First-principles data

| Compound | Symmetry | Method | Energy of mixing ΔE_mix (reference states: GeO₂ and GeS₂, both in space group P41212) [meV/atom] |
|---|---|---|---|
| Ge4S5O3 | P1 | DFT (LDA) | 61.46 |